[PBEsol] Na4Lu4SeS7 [R3m]: formation energy = -1.83 eV/atom